Simulation summary

monoclinic Sn$_{2}$Si$_{3}$ (space group Cm) by PBEsol → a-axis length 21.52 Å, cell length b 4.152 Å, lattice constant c 5.883 Å, theoretical density 4.221 g/cm³, average nearest-neighbor distance 2.464 Å, cell angle beta (conventional cell) 105.6 °
trigonal Na$_{2}$SO (space group P31m) by PBE → a-axis length 7.178 Å, lattice constant c 4.839 Å, theoretical density 2.169 g/cm³, average nearest-neighbor distance 2.057 Å